Computed values

With PBEsol, we obtain for the neutral In vacancy (V_In) in CuPt-ordered In0.5Ga0.5Sb (28-site supercell, all Δμ = 0 relative to the elemental phases) (remark: doubtful: it includes the strain energy of another functional's geometry) a formation energy of 2.47 eV.
With LAK, we obtain for the neutral W vacancy (V_W) in ordered W0.5Mo0.5Te2 in P-6m2 (24-site supercell, all Δμ = 0 relative to the elemental phases) (remark: doubtful: it includes the strain energy of another functional's geometry) a formation energy of 2.37 eV.
With PET-OMat-S (machine-learned potential), we obtain for the neutral Mo vacancy (V_Mo) in ordered W0.5Mo0.5Si2 in Cmmm (36-site supercell, all Δμ = 0 relative to the elemental phases) a formation energy of 3.89 eV.
Calculations on the neutral Zn vacancy (V_Zn) in As3 Rb1 Zn4 in P4/mmm (32-site supercell, all Δμ = 0 relative to the elemental phases) with SevenNet-l3i5 (machine-learned potential) yield a formation energy of 0.95 eV.
With MACE-MPA-0 (machine-learned potential), we obtain for a neutral Si-on-Nb antisite in NbSi2C3 in P3m1 (24-atom cell, from the pure elements) a formation energy of 0.33 eV.
With WC, we obtain for a neutral Hf vacancy (6-fold site) in Hf2Zr2CN2 in R3m (28-atom cell, from the pure elements) (remark: doubtful: it includes the strain energy of another functional's geometry) a formation energy of 5.81 eV.
Calculations on the neutral In vacancy (V_In) (site 1 of 2) in ordered In0.5Ga0.5N in P3m1 (32-site supercell, all Δμ = 0 relative to the elemental phases) with PBEsol yield a formation energy of 6.37 eV.
Calculations on the neutral S vacancy (V_S) (site 8 of 8) in Mo1 Nb1 S8 W2 in P3m1 (36-site supercell, all Δμ = 0 relative to the elemental phases) with PBE+D3(BJ) yield a formation energy of 3.39 eV.
Calculations on the neutral S vacancy (V_S) (site 5 of 7) in S7 Se1 Ta1 W3 in P3m1 (36-site supercell, all Δμ = 0 relative to the elemental phases) with SevenNet-0 (machine-learned potential) (remark: doubtful: it includes the strain energy of another functional's geometry) yield a formation energy of 2.77 eV.
Calculations on neutral Ti on the Pb site (Ti_Pb) in macedonite (lead titanate) (30-site supercell, all Δμ = 0 relative to the elemental phases) with PBE (remark: doubtful: it includes the strain energy of another functional's geometry) yield a formation energy of -1.63 eV.
With RPBE, we obtain for a neutral Si vacancy in β-Si3N4 in P63/m (28-atom cell, Si-rich) (remark: doubtful: it includes the strain energy of another functional's geometry) a formation energy of 10.73 eV.
Calculations on the neutral Te vacancy (V_Te) (site 5 of 8) in Sb6 Se1 Te8 in P1 (30-site supercell, all Δμ = 0 relative to the elemental phases) with PET-OMat-S+D3(BJ) (machine-learned potential) yield a formation energy of 1.40 eV.